DFT results

With PBEsol on HSE06 geometries, we obtain for the Cd_Si defect in 4H-silicon carbide (#186) (4H polytype, charge -1, spin 1/2, on the hexagonal site of Si, about C1 symmetry, nucleus: Si with 4 C at 1.85 to 1.89 Å, 1.85 Å from the atom with the most spin) (remark: the isotropic part lacks core polarization) an isotropic ²⁹Si hyperfine coupling a of 16.6 MHz and an axial ²⁹Si hyperfine coupling b (A∥ = a + 2b) of -1.25 MHz.
Calculations on the (In_Si–C_Si) defect complex in Si (silicon) (charge 0, spin 1/2, about Cs symmetry, nucleus: Si with 4 Si at 2.34 to 2.36 Å, 3.77 Å from the atom with the most spin, mean of 2 alike) with DD-PBE0 on HSE06 geometries (remark: the cell is far too small for this state; the isotropic part lacks core polarization) yield an isotropic ²⁹Si hyperfine coupling a of -1.98 MHz and an axial ²⁹Si hyperfine coupling b (A∥ = a + 2b) of -2.12 MHz.